Computed values

crystal & system & functional & remark & log10 of the net rate per site in s⁻¹ at 150 °C, ignoring competing reactions & log10 of the net rate per site in s⁻¹ at 250 °C, ignoring competing reactions & log10 of the net rate per site in s⁻¹ at 350 °C, ignoring competing reactions & log10 of the net rate per site in s⁻¹ at 450 °C, ignoring competing reactions \\
\hline
a-SiO₂ with a surface OH coverage of 4.1 per nm² & reaction phenol → OPh* + H* (by O-H scission, opening one of the surface's Si-O bonds), surface cell area 1.45 nm², p = 10 Pa & transition-state theory on optB88-vdW//r2SCAN+rVV10 & r2SCAN+rVV10 missed its lab check on sticking probabilities; a lower path may exist; one patch of a glass that a learned potential made; the adsorbed and transition states count from slightly different forms of the surface; the product can fall back, so it assumes a further step that takes 1 s; the slab has a lower form; with estimated vibrations & -5.9 & -4.9 & -6.2 & -7.3 \\